DFT results

InHfPSe6 (P1) was studied in r2SCAN+rVV10, where its net moment equals 0.00 μB/atom.
KBa5Hf4OsReO18 (#10) was studied in DFT-r2SCAN, where its net moment equals 0.00 μB/atom.
WOI2 (#2) was studied in r2SCAN+rVV10, where its net moment equals 0.00 μB/atom.
Within DFT-PBEsol, LaScCo2C2 (#115) is found to have a net moment of 0.00 μB/atom.